[DFT (PBEsol)] CuPt-type InGaP2, under 1 GPa: lowest optical phonon at the zone centre (negative if imaginary) = 60.80 cm⁻¹
[PET-OMAD-S (machine-learned potential)] trigonal Hg2Zn2S3Se (space group P3m1, no. 156): lowest optical phonon at the zone centre (negative if imaginary) = 21.43 cm⁻¹
[MACE-MPA-0+D3(BJ) (machine-learned potential)] trigonal Ga4Se3S (space group P3m1, no. 156): lowest optical phonon at the zone centre (negative if imaginary) = 21.90 cm⁻¹
[DFT (PBE)] rhombohedral YGaN2 (space group R-3m, no. 166): lowest optical phonon at the zone centre (negative if imaginary) = 79.06 cm⁻¹, mean electronic relative permittivity = 9.147, long-wavelength refractive index (mean over directions) = 3.025
[DFT (PBEsol)] monoclinic TlCu7O4 (space group C2/m, no. 12): lowest optical phonon at the zone centre (negative if imaginary) = 31.86 cm⁻¹
[DFT (PBE)] alpha-Ti, +1.5% [0001] uniaxial strain: lowest optical phonon at the zone centre (negative if imaginary) = 128.8 cm⁻¹
[SevenNet-l3i5 (machine-learned potential)] orthorhombic HfMoSi2 (space group Pmm2, no. 25) (remark: doubtful: it relaxed to a cell whose proportions differ from the given one's by over 8%): lowest optical phonon at the zone centre (negative if imaginary) = 102.5 cm⁻¹
[DFT (PBE)] tetragonal TiHfCN (space group P4/mmm, no. 123), biaxially strained by +2.25% in the (001) plane, cell otherwise fixed: lowest optical phonon at the zone centre (negative if imaginary) = 205.3 cm⁻¹
[DFT (PBEsol)] cubic ScYOsMg (space group F-43m, no. 216): lowest optical phonon at the zone centre (negative if imaginary) = 104.9 cm⁻¹
[DFT (PBE)] cubic Na3LiCl4 (space group P-43m, no. 215): lowest optical phonon at the zone centre (negative if imaginary) = 61.53 cm⁻¹, mean electronic relative permittivity = 2.162, long-wavelength refractive index (mean over directions) = 1.470, birefringence (extraordinary less ordinary index) = 0.000
[PET-OMat-S (machine-learned potential)] cubic MoOS (space group F-43m, no. 216): lowest optical phonon at the zone centre (negative if imaginary) = 305.7 cm⁻¹
[MACE-MPA-0 (machine-learned potential)] rhombohedral BaBeTe2 (space group R-3m, no. 166): lowest optical phonon at the zone centre (negative if imaginary) = -159.2 cm⁻¹